Computed values

bare Cu(111) surface, surface Cu atom (bonded to 9 Cu, and to I and Zr of the adsorbate; 0.1 Å above the adsorbate-free surface's top heavy atom; one of 2 alike) beside intact adsorbed ZrI4, areal coverage of 1.14 per square nanometer
functional: r2SCAN ΔSCF on r2SCAN+rVV10 geometries
remark: its lab check passed, but had no case like this
Cu 2p3/2 binding energy (referenced to the Fermi level, calibrated to one measured line): 932.76 eV
Cu 2p3/2 CLS relative to the substrate component: -0.05 eV
Cu 2p3/2 core-level shift excluding final-state screening, relative to the same line of the substrate: -0.07 eV
final-state contribution to the Cu 2p3/2 core-level shift relative to the substrate peak: 0.02 eV